r2SCAN on HSE06 geometries predicts that a lithium–silicon defect pair (Li(Ga)–Si(Ga)) in hexagonal GaN (charge +1, spin 1, about C1 symmetry, nucleus: Ga with 4 N at 1.93 to 1.95 Å, 1.95 Å from the atom with the most spin) has a CQ(⁶⁹Ga) of 11.7 MHz and a Voronoi spin population of the atom of -0.006 electrons.

DD-PBE0 on HSE06 geometries gives As on Ga's site in beta-Ga2O3 [C2/m] (charge +1, spin 1/2, on the Ga site with 4 O at a mean 1.84 Å, about Cs symmetry, nucleus: Ga with 6 O at 1.91 to 2.10 Å, 3.52 Å from the atom with the most spin, mean of 2 alike) (remark: this charge is never the stable one) a CQ(⁶⁹Ga) of 12.4 MHz and a Voronoi spin population of the atom of 0.004 electrons.